Q: What does HSE06, on the structure from r2SCAN+U give for monoclinic manganese(III) arsenate in No. 14?
A: The electronic permittivity is 3.82.

Task: estimate the r2SCANh result for orthorhombic BT2 in No. 62.
Answer: electronic permittivity 4.16, lowest optical vibration at Γ 69 cm⁻¹ and highest vibration at Γ, with the longitudinal shift 931 cm⁻¹

Q: What does HSE06 give for orthorhombic ZrLa₂O₅ in No. 62?
A: The electronic permittivity is 3.76, the lowest optical vibration at Γ is 61 cm⁻¹ and the highest vibration at Γ, with the longitudinal shift is 769 cm⁻¹.

Q: What does PBE0 give for trigonal HfCaBr₆ in No. 162?
A: The electronic permittivity is 2.52, the lowest optical vibration at Γ is 8 cm⁻¹ and the highest vibration at Γ, with the longitudinal shift is 269 cm⁻¹.

Q: What does r2SCANh give for rhombohedral WNb₂Ba₄O₁₂ in No. 160?
A: The electronic permittivity is 4.39, the lowest optical vibration at Γ is 61 cm⁻¹ and the highest vibration at Γ, with the longitudinal shift is 896 cm⁻¹.

Task: estimate the r2SCANh result for monoclinic CdCu₂SiTe₃S in No. 8.
Answer: electronic permittivity 8.56, lowest optical vibration at Γ 49 cm⁻¹ and highest vibration at Γ, with the longitudinal shift 465 cm⁻¹

Task: estimate the r²SCAN result for SrAl2O4 in P21.
Answer: electronic permittivity 2.75, lowest optical vibration 71 cm⁻¹, highest vibration at Γ, with the longitudinal shift 938 cm⁻¹ and polar coupling factor 1/ε∞ − 1/ε0 0.250

Q: What does HSE06, on the structure from r2SCAN+U+rVV10 give for wolframite-type manganese(II) molybdate?
A: The electronic permittivity is 5.73.

Q: What does r2SCANh give for tetragonal Zr₄Sr₃RaO₁₂ in No. 123?
A: The electronic permittivity is 4.11, the lowest optical vibration at Γ is -50 cm⁻¹ and the highest vibration at Γ, with the longitudinal shift is 801 cm⁻¹.

Task: estimate the r2SCAN0 result for monoclinic HfPrF₇ in No. 4.
Answer: electronic permittivity 2.05, lowest optical vibration at Γ 39 cm⁻¹ and highest vibration at Γ, with the longitudinal shift 652 cm⁻¹

Task: estimate the HSE06, on the structure from r2SCAN+U result for R-phase bismuth iron oxide.
Answer: electronic permittivity 6.34

Task: estimate the HSE06 result for double perovskite barium nickel tungstate.
Answer: electronic permittivity 4.51, lowest optical vibration at Γ 121 cm⁻¹, highest vibration at Γ, with the longitudinal shift 833 cm⁻¹ and mean frequency of the polar vibrations 198 cm⁻¹

Task: estimate the r2SCANh result for cubic ZnBa₂TeO₆ in No. 225.
Answer: electronic permittivity 4.02, lowest optical vibration at Γ 127 cm⁻¹ and highest vibration at Γ, with the longitudinal shift 723 cm⁻¹

Task: estimate the r²SCAN result for monoclinic InNa₃O₃ in No. 14.
Answer: electronic permittivity 3.18, lowest optical vibration at Γ 48 cm⁻¹, highest vibration at Γ, with the longitudinal shift 692 cm⁻¹, lowest polar vibration 119 cm⁻¹ and static birefringence 0.294

Task: estimate the r²SCAN result for rhombohedral InY₃O₆ in No. 148.
Answer: electronic permittivity 3.80, lowest optical vibration at Γ 98 cm⁻¹, highest vibration at Γ, with the longitudinal shift 628 cm⁻¹, lowest polar vibration 243 cm⁻¹ and static birefringence 0.237

Task: estimate the r2SCANh result for trigonal Ti₄Li₂O₉ in No. 165.
Answer: electronic permittivity 5.03, lowest optical vibration at Γ 92 cm⁻¹ and highest vibration at Γ, with the longitudinal shift 869 cm⁻¹